Calculated properties

crystal, symmetry, functional, modulus of rigidity (G) [GPa], modulus of elasticity in tension [GPa]
B2 IrAl, Pm-3m, r²SCAN, 132, 338
TiNiRh2, P4/mmm, r²SCAN, 119, 305
beta-Cu2V2O7, C2/c, r²SCAN, 30, 81
Sr2ZnGe2O7 melilite, -, r²SCAN, 38, 100
InTa7O19, P-6c2, r²SCAN, 47, 131
ordered Hf0.75Zr0.25O2, I-42m, r2SCAN+rVV10, 74, 198
Pt11GaGe24, P2/m, r²SCAN, 51, 132
Hf3SiC2, P63/mmc, r²SCAN, 137, 332